Simulation summary

YCuSTe (P21/c), (010)-oriented surface, d_slab = 7.4 Å by HSE06 => ⟨d_NN⟩ 2.421 Å, film thickness measured between the outermost atomic centers 6.959 Å, shortest nearest-neighbor distance 2.262 Å
RuRh3Co2 (P3m1), (11-20)-oriented surface, d_slab = 5.3 Å by r2SCAN => ⟨d_NN⟩ 2.489 Å, film thickness measured between the outermost atomic centers 3.982 Å, shortest nearest-neighbor distance 2.377 Å
NiAg2Zn5 (I4/mmm), (100) surface, 10.0 Å film by r2SCAN => ⟨d_NN⟩ 2.526 Å, film thickness measured between the outermost atomic centers 9.203 Å, shortest nearest-neighbor distance 2.381 Å
AuAsTe (Pnma), (010)-oriented surface, d_slab = 9.0 Å by PBEsol => ⟨d_NN⟩ 2.515 Å, film thickness measured between the outermost atomic centers 6.976 Å, shortest nearest-neighbor distance 2.433 Å
PtPd2Te6, (11-20) surface slab, ~10 Å slab cut parallel to {10-10} of the hexagonal parent structure, with S occupying the outermost Te sites by PBEsol => ⟨d_NN⟩ 2.548 Å, vertical height h between the lowest and highest atoms 8.234 Å, minimum distance d_min from a substitution site to any atom in the rest of the slab 2.400 Å
Mg3Rh2Cu (P4/mmm), (110)-oriented surface, d_slab = 8.9 Å by r2SCAN => ⟨d_NN⟩ 2.626 Å, film thickness measured between the outermost atomic centers 6.975 Å, shortest nearest-neighbor distance 2.585 Å
Mn3N (P-6m2), (11-20)-oriented surface, d_slab = 5.1 Å by r2SCAN (remark: doubtful) => ⟨d_NN⟩ 2.047 Å, film thickness measured between the outermost atomic centers 4.662 Å, shortest nearest-neighbor distance 1.899 Å
La2CoNiO6 (R-3), (11-20) surface, 8.1 Å film by r2SCAN => ⟨d_NN⟩ 1.969 Å, film thickness measured between the outermost atomic centers 7.490 Å, shortest nearest-neighbor distance 1.756 Å
Ga5P3As2 (Cm), (010)-oriented surface, d_slab = 5.9 Å by HSE06 => ⟨d_NN⟩ 2.363 Å, film thickness measured between the outermost atomic centers 4.480 Å, shortest nearest-neighbor distance 2.322 Å
Fe4Co4Ni5 (I4/m), (100)-oriented surface, d_slab = 13.4 Å by PBEsol => ⟨d_NN⟩ 2.419 Å, film thickness measured between the outermost atomic centers 12.80 Å, shortest nearest-neighbor distance 2.351 Å
BaPb4Se5 (Immm), (010)-oriented surface, d_slab = 6.2 Å by HSE06 => ⟨d_NN⟩ 2.854 Å, film thickness measured between the outermost atomic centers 3.564 Å, shortest nearest-neighbor distance 2.777 Å
RbKSc2As2O (I4mm), (100)-oriented surface, d_slab = 6.5 Å by r2SCAN => ⟨d_NN⟩ 2.624 Å, film thickness measured between the outermost atomic centers 5.007 Å, shortest nearest-neighbor distance 2.099 Å